{"formula": "Be3Ir4Si", "sg": "I4/mmm, No. 139", "case": "(114) surface", "xc": "DFT (r2SCAN)", "workfunction [eV]": 5.15}
{"formula": "SnNiHf10Sb4", "sg": "I422, No. 97", "case": "(100) surface, NSP calculation", "xc": "DFT (r2SCAN)", "workfunction [eV]": 4.17}
{"formula": "rock-salt PaN", "case": "(100) surface", "xc": "DFT (r2SCAN)", "workfunction [eV]": 2.41}
{"formula": "Be2Ni4HfSi2", "sg": "P4/mmm, No. 123", "case": "(103) surface, NSP calculation", "xc": "DFT (r2SCAN)", "workfunction [eV]": 4.59}
{"formula": "Ga3Hf4Lu2C3", "sg": "Cmcm, No. 63", "case": "(110) surface", "xc": "DFT (r2SCAN)", "workfunction [eV]": 2.93}
{"formula": "W7V2Nb", "sg": "P2/m, No. 10", "case": "(015) surface", "xc": "DFT (r2SCAN)", "workfunction [eV]": 4.77}
{"formula": "Pa2HfSiN2", "sg": "P63/mmc", "case": "(10-12) surface", "xc": "DFT (r2SCAN)", "workfunction [eV]": 3.09}
{"formula": "Ti3P", "sg": "Pnma, No. 62", "case": "(021) surface", "xc": "DFT (PBEsol)", "workfunction [eV]": 3.69}
{"formula": "Hf3P", "sg": "Cmcm, No. 63", "case": "(011) surface", "xc": "DFT (r2SCAN)", "workfunction [eV]": 4.12}
{"formula": "ZrTa2GaC2", "sg": "P63/mmc", "case": "(10-10) surface", "xc": "DFT (r2SCAN)", "workfunction [eV]": 3.92}
{"formula": "Be2RuNi2Th", "sg": "Cmmm, No. 65", "case": "(110) surface, NSP calculation", "xc": "DFT (r2SCAN)", "workfunction [eV]": 3.09}
{"formula": "Al2Zr6O", "sg": "Fm-3m, No. 225", "case": "(110) surface", "xc": "DFT (r2SCAN)", "workfunction [eV]": 3.35}